DFT results

Pt1 Rh3 Te8 in C2/m was studied in r2SCAN+SOC, where its density of electronic states g(E) within roughly 0.4 eV on either side of the Fermi level equals 0.406 states/eV per atom.

Within r2SCAN+D3(BJ)-ATM, the (110) surface of Al2PAs in I-42d (7.9 Å film) is found to have an E_vac − E_CBM of 4.22 eV.

Within r2SCAN, the Au3 La1 Sr1(001) surface in Cmcm (9.1 Å film) is found to have a mean nearest-neighbor separation of 2.929 angstrom, a film thickness measured between the outermost atomic centers of 7.109 angstrom and a minimum distance between any two atoms of 2.696 angstrom.

Within OFR2, Co1 Mo1 O6 Sr2 in I4/m (remark: not the ground state) is found to have a density of electronic states g(E) within roughly 0.4 eV on either side of the Fermi level of 0.267 states/eV per atom, a spin polarization P close to the Fermi level of -73.93 % and a maximum site-projected spin moment of 2.593 Bohr magnetons.

Within HSE06, Re5 Ta2 in C2/m is found to have a density of electronic states g(E) within roughly 0.4 eV on either side of the Fermi level of 0.526 states/eV per atom.

Within r2SCAN, the (110) surface of Pd2In in C2/m (14.7 Å film) is found to have a mean nearest-neighbor separation of 2.718 angstrom, a film thickness measured between the outermost atomic centers of 13.59 angstrom and a minimum distance between any two atoms of 2.629 angstrom.

Within r2SCAN, Co2 Ni1 Pd1 in P3m1 is found to have a magnetic moment per atom of 1.16 Bohr magnetons per atom.

Within HSE06, the Ge1 Pt1 S1(100) surface in Pca2_1 (8.8 Å film) is found to have an ionization energy of 5.03 eV.

A Pt_Co center (next to 8 Si) in Co3 Si5 V1 in I-4m2 (1 in 12) was studied in HSE06, where its density of electronic states g(E) within roughly 0.4 eV on either side of the Fermi level equals 0.233 states/eV per atom.

Ca substituting for In (10-fold site) in tetragonal InTe in I4/mcm (1 in 16) was studied in r2SCAN (remark: doubtful: the cell's symmetry or starting geometry may have kept it from a lower structure), where its average of the 10 shortest interatomic distances from the doping site equals 3.567 angstrom.

Within SG4, the Sn1 Ti2(001) surface in Pnma (17.1 Å film) is found to have a work function φ of 3.36 eV.

Au9 Mg2 in C2/m was studied in EAM (force field), where its bulk modulus K equals 132 GPa.

Fe3 Pd1 Pt2 in P4/mmm was studied in HISS, where its theoretical band-gap energy equals 0.00 eV.

Within r2SCAN, a Co_i^× center in Co2 F6 Pb1 in P-31m (27-atom cell, from the pure elements) (remark: doubtful: two programs disagree under PBEsol) is found to have a defect formation enthalpy ΔH_f of 2.86 eV.

the Al5 Co2 Ni2 Pt1(101) surface in P4/mmm (5.5 Å film) was studied in PBEsol, where its magnetic moment per atom equals 0.16 Bohr magnetons per atom.

Within r2SCAN+SOC, Al substituting for Ga (next to 3 As and 1 P) in In5Ga3PAs7 in Pmm2 (1 in 6) (remark: doubtful: it includes the strain energy of another functional's geometry) is found to have a substitution energy E_sub of -0.40 eV.

Within HSE06, BiB2O4F in P32 is found to have an E_form of -2.27 eV per atom.

Within PBEsol, the Al2 Co3 Mo1(101) surface in P4/mmm (5.2 Å film) is found to have a density of electronic states g(E) within roughly 0.2 eV on either side of the Fermi level of 0.839 states/eV per atom.

Within MS0, Cr1 P8 Ti1 in C2 is found to have a density of electronic states g(E) within roughly 0.4 eV on either side of the Fermi level of 0.286 states/eV per atom, a spin polarization P close to the Fermi level of -57.83 % and a maximum site-projected spin moment of 1.659 Bohr magnetons.

Within HSE06, Bi substituting for Ca in CaCuO2 in P4/mmm (1 in 8) is found to have a substitution energy E_sub of 4.27 eV.

Within PBE0-1/3, an Al_i^× center in Al1 F6 Mn1 Tl1 in P312 (27-atom cell) is found to have a theoretical energy of the lowest unoccupied state relative to the highest occupied state of 2.776 eV, a cell spin magnetic moment of 14 Bohr magnetons and a maximum site-projected spin moment of 4.475 Bohr magnetons.

A S_Br^× center in a sheet of Br2 S2 Zr1 (30-atom cell) was studied in HSE06 (remark: doubtful), where its ionization energy equals 6.74 eV.

O substituting for N (next to 4 In) in In4GaAlN6 in R3 (1 in 12) was studied in SOGGA (remark: doubtful: it includes the strain energy of another functional's geometry), where its substitution energy E_sub equals -2.09 eV.

the C1 Hf2 N4(11-20) surface in P-3m1 (7.0 Å film) was studied in HISS+SOC, where its theoretical minimum vertical band gap equals 3.654 eV.